Computed values

When ordered Hf0.5Zr0.5O2 (P2_1) ((010)-plane biaxial strain: +3%) is calculated with PBEsol, the E_strained − E_unstrained is 25.32 meV atom⁻¹ and the ⟨σ_∥⟩ (tension positive) is 11.51 GPa.